Simulation summary

1. tetragonal Pt2CuGa (space group I4/mmm, No. 139): LDA mean density of states in a window of roughly ±0.2 eV centred on EF 0.249 states/eV per atom, mean Fermi velocity ⟨vF⟩ 9.680 10⁵ m/s
2. tetragonal Ni2AgZn (space group P4/mmm, No. 123), at 6 GPa: SOGGA mean density of states in a window of roughly ±0.2 eV centred on EF 0.416 states/eV per atom, mean Fermi velocity ⟨vF⟩ 4.970 10⁵ m/s
3. CoN (space group F-43m), -1.5% uniaxial strain along [110]: GGA-PBEsol mean density of states in a window of roughly ±0.2 eV centred on EF 0.705 states/eV per atom, mean Fermi velocity ⟨vF⟩ 5.032 10⁵ m/s, strain energy per atom 1.080 meV per atom, uniaxial stress (tension positive) -2.514 GPa
4. cubic Ni3Rh (space group Pm-3m, No. 221): r²SCAN mean density of states in a window of roughly ±0.2 eV centred on EF 1.189 states/eV per atom, mean Fermi velocity ⟨vF⟩ 3.103 10⁵ m/s, electron spin polarization in an energy window around EF -69.12 %, largest local spin magnetic moment μ_spin 0.934 μB